According to r2SCAN+rVV10, layered hexagonal (held flat) Al0.75Sc0.25N with Zn on 4.17% of the cation sites and Si on 4.17% of the cation sites (stress-free, one quasi-random Al32Sc12Si2Zn2N48 cell) has a crystal volume per cation-sublattice site of 21.21 Å³ and a c-to-a ratio of 1.256.
At the r2SCAN+rVV10 level, polar orthorhombic (Pca21) HfO2 with Ba on 6.25% of the cation sites and Nb on 12.5% of the cation sites (stress-free, one quasi-random Hf26Nb4Ba2O64 cell, uniform polarization reversal through the tetragonal structure) shows a V/N_cation at the transition state of 34.24 Å³ and a calculated VBM–CBM gap (at the transition state) of 3.08 eV.
According to r2SCAN+rVV10, polar orthorhombic (Pca21) ZrO2 with La on 6.25% of the cation sites and compensating vacancies on 1.56% of the O sites ((001) film at +1% biaxial strain, one quasi-random Zr30La2O63 cell, uniform polarization reversal with oxygen crossing the cation planes, through Pbcm) has a V/N_cation at the transition state of 34.20 Å³ and a calculated VBM–CBM gap (at the transition state) of 3.68 eV.